Simulation summary

PBEsol run on CdBi2O4 [#12] finished: hole mass (harmonic mean over directions) = 0.964 m_e, shear modulus (Hill average) = 22.53 GPa, Young's modulus (Hill average) = 59.53 GPa, Poisson's ratio (Hill average) = 0.321, longitudinal speed of sound in a polycrystal = 3.082 km/s
r2SCAN run on Mg6TeSe5 [C2/m] finished: hole mass (harmonic mean over directions) = 0.406 m_e, shear modulus (Hill average) = 43.08 GPa, Young's modulus (Hill average) = 105.1 GPa, Poisson's ratio (Hill average) = 0.220, longitudinal speed of sound in a polycrystal = 5.273 km/s
r2SCAN run on CaAl2Te4 [#97], +1% biaxial strain in the (110) plane (remark: doubtful) finished: hole mass (harmonic mean over directions) = 0.523 m_e
r2SCAN+D3(BJ) run on C14H12N2O4 [#2], -1.6% biaxial strain in the (001) plane (remark: doubtful: the cell may not be fully relaxed) finished: hole mass (harmonic mean over directions) = 3.639 m_e